First-principles data

formula & space group & case & theory & electron work function [eV] \\
\hline
Rh4Cu & R-3m & (10-11) surface, 6.9 Å film & DFT (PBEsol) & 4.82 \\
In3Pd2 & - & thin film exposing the (100) face, around 11 angstroms thick, outermost indium swapped out for tin & DFT (PBEsol) & 4.55 \\
InGa3 & I4/mmm & (100) surface, 10.2 Å film & DFT (PBEsol) & 4.21 \\
PdTe & R3m & (11-20) surface, 11.0 Å film & hybrid DFT (HSE06) & 5.15 \\